DFT results

* orthorhombic Zr₂CrTi₂Mn (space group Cmcm, orthorhombic): r2SCAN (remark: doubtful: it includes the strain energy of another functional's geometry) energy of mixing from Zr2CrMn3 and Zr2CrTi3 in the P63/mmc structure 4.872 meV/atom